| Formula | Symmetry | System | Functional | Remark | Result |
|---|---|---|---|---|---|
| Cu<sub>2</sub>FePd | P4mm | ε_[100] = -1%, uniaxial | MACE-MPA-0 (machine-learned potential) | - | energy relative to the unstrained structure 0.635 meV per atom; uniaxial tensile stress (negative in compression) -1.589 GPa |
| Ni2CuIn | I4/mmm | - | PET-OMat-S (machine-learned potential) | without LO-TO splitting | maximum zone-center phonon frequency (no LO-TO splitting) 241 cm-1 |